Simulation summary

crystal, space group, case, theory, remark, activation energy for migration under -2% biaxial strain in the (001) plane [eV]
disilicon dinitride oxide (Si2N2O), Cmc21, "diffusion of interstitial Co, path: the lowest for long-range travel along one line, charge +1", r2SCAN, a rival form or path lies close; the supercell may bias an open shell's anisotropy; a doubtful electronic state; it may have changed its form; not checked against measurements, 0.574